DFT results

crystal	case	functional	remark	solution energy (taking up hexagonal La2O3 and giving off monoclinic HfO2) [eV per La]
unsupported (1̄11) nanosheet comprising 6 cationic layers of m-Hf₀.₅Zr₀.₅O₂ (P21/c)	Hf and Zr in alternate planes, with 2 H2O taken up on each face, doped with 2 La for Hf and 1 O vacancy per 44 Å² cell, dopants in the outermost cation layer at the face with the higher vacuum level before doping	r²SCAN on r²SCAN+rVV10 geometries	not checked against measurements; includes a lasting rearrangement of the host	-0.160
a free-standing (111) film of 6 cation layers cut from polar orthorhombic (Pca21) HfO2	polar axis c, with 1 × (OH⁻ added on the positive face and H⁺ added on the negative face), doped with 2 La for Hf and 1 O vacancy per 45 Å² cell, dopants in the outermost cation layer at the polarization's negative face	PBEsol on r²SCAN+rVV10 geometries	not checked against measurements; includes a lasting rearrangement of the host	-0.656